First-principles data

Calculations on the reaction (Cp)* → cyclo[CCHCHCHCH]* + H* on Si-terminated NiSi2(111) precovered with 5.2 CH3 per nm² (periodic surface cell of 1.15 square nanometres) with rev-vdW-DF2 (remark: not checked against measurements) yield a reaction energy at infinite separation of the adsorbed species of 0.02 eV.

Calculations on the gas-phase dissociative ionization e⁻ + As(NMe2)2 → As(NMe2) + NMe2⁺ (rearranged) + 2 e⁻ with PBE0-D3(BJ)//ωB97X-D3(BJ) (remark: not checked against measurements; a ground state's spin is unsure) yield a thermochemical threshold at 0 K of 8.15 eV.

With HSE06 on r²SCAN geometries, we obtain for As-site Ge at the 30° B-core Shockley partial in BAs (F-43m) (Burgers vector 1/6⟨112⟩, line along ⟨110⟩, glide plane (111), core structure: glide set, with its core atoms paired along the line, one defect per 13.5 Å of line) (remark: not checked against measurements; includes the potential of a charged line, which depends on the cell) a charge transition level ε(0/-1) at the dislocation core, relative to the bulk VBM of 0.27 eV.

Calculations on atomic chlorine adsorbed on the Si-terminated (10-12) surface of TaSi2 with 3.9 preadsorbed N(CH3)2 per nm² (periodic surface cell of 1.53 square nanometres) with rev-vdW-DF2 (remark: this method missed its lab check on clean surfaces) yield a ΔE_ads (negative for stable adsorption) of -3.48 eV and an E_ads − E_ads(clean surface), positive if weaker of 0.14 eV.

Calculations on a surface Co atom (bonded to 7 Si, and to Mo of the adsorbate; 0.8 Å below the adsorbate-free surface's top heavy atom) beside intact adsorbed MoOCl4 on bare CoSi2(111), ending in a Si-Co-Si trilayer (coverage 0.91 per nm²) with RPBE ΔSCF on r²SCAN+rVV10 geometries (remark: its lab check passed, but had no case like this; partly dissociated, with a bond stretched by over 18%; its calibration, in a metal, may not carry over; at best metastable, as a reacted form is lower) yield a Co 2p3/2 core-level binding energy relative to E_F (calibrated against one experimental peak) of 778.49 eV.

With ωB97M(2) with measured sublimation enthalpies and rev-vdW-DF2's formation energy of the solid, we obtain for the reaction ScCp3(g) + 1/2 Si3H8(g) → ScSi(s) + 1/2 cyclo[CH(SiH3)CHCHCHCH](g) + 5/2 CpH(g) (remark: the same calculation in ωB97M-V missed its lab check) a reaction enthalpy ΔH at T = 298 K of 1.42 eV.

Calculations on TS2 for cleavage of the Sc–N bond of the ScN model cluster Sc(OH)2(H2O)-NHSc(OH)2(H2O) by HF in water (3 further explicit waters, etchant at 1 mol/L, a path on which the metal first binds the new group; at this point: Sc-N breaks and H transfer) with B3LYP-D4/C-PCM yield an imaginary-mode frequency ν_i (magnitude) of 314 cm^-1.

With r²SCAN+rVV10, we obtain for one triplet O2 molecule in non-crystalline La2Si2O7 (lowest-energy site in one cell, centered 2.32 Å from the nearest atom of the pristine glass, shortest O–O contact 2.76 Å) (remark: not checked against measurements; a learned potential made the glass; bonds of the glass change; the search can miss sites where the gas takes an electron or reacts) an incorporation energy relative to the isolated gas species (negative if bound) of 0.06 eV and a ZPE correction to the solution energy of 0.04 eV.